First-principles data

(0001) W3Ta surface [R-3m, #166], 5.6 Å thick by r²SCAN (remark: doubtful: it includes the strain energy of another functional's geometry) => specific surface energy 3.69 J m-2
(10-10) PtMn3 surface [P63/mmc, #194], 8.9 Å thick by GGA-PBE (remark: doubtful) => electronic DOS g(EF) 0.848 states/eV per atom
ZrP2S6 [P42/m] by HSE06@PBE => calculated Eg 2.68 eV
ZrGeSi4O12 [C222, #21] by r²SCAN (remark: doubtful: the cell and its end members may not have kept one structure) => ZrSi2O6–GeSi2O6 mixing energy (C222 endmembers as reference) 9.570 meV per atom